{"formula": "BiBrSe", "sg": "P63mc, #186", "xc": "r2SCAN+rVV10 shifted to the HSE06 gap", "refractive index at long wavelengths": 2.91, "electronic permittivity": 8.47, "refractive index at 589 nm": 3.35, "birefringence at long wavelengths": 0.213, "birefringence at 589 nm": 0.352, "onset of direct absorption at 1 per μm [eV]": 1.95}
{"formula": "rubidium potassium fluoride (Rb2K2F5)", "sg": "Cmce, #64", "xc": "r2SCAN meta-GGA", "mean Bader basin volume (Rb) [Å³]": 25.7, "mean Bader basin volume (K) [Å³]": 18.0, "mean Bader basin volume (F) [Å³]": 17.1}
{"formula": "Sc-Hf-Al compound Sc5HfAl3", "sg": "P63/mcm, #193", "xc": "r2SCAN meta-GGA", "sizes of spin moments (with spin-orbit coupling, Hf) [μB]": 0.31, "net spin moment (with spin-orbit coupling) [μB per formula unit]": 0.90}
{"formula": "V-Fe-Zn compound VFe2Zn", "sg": "P4/mmm, #123", "xc": "r2SCAN meta-GGA", "electrons per atom (filled shells, V 3d)": 4.0, "band centre from the Fermi level (filled shells, V 3d) [eV]": -2.46, "electrons per atom (filled shells, Fe 3d)": 6.8, "band centre from the Fermi level (filled shells, Fe 3d) [eV]": -2.71, "electrons per atom (filled shells, Zn 3d)": 9.9, "band centre from the Fermi level (filled shells, Zn 3d) [eV]": -7.53}